crystal	symmetry	method	thermal pressure slope ∂Pth/∂T along a at 300 K [MPa/K]	compressive thermal stress along b per unit temperature rise in a fixed cell at 300 K [MPa/K]	thermal pressure coefficient along the c axis at 300 K [MPa/K]
indium vanadate-III	-	DFT (r2SCAN)	1.4	0.92	1.5
YNiSi3	No. 65	DFT (r2SCAN)	3.5	3.2	3.5
SrAl2Ge2	No. 164	DFT (r2SCAN)	2.1	2.1	2.2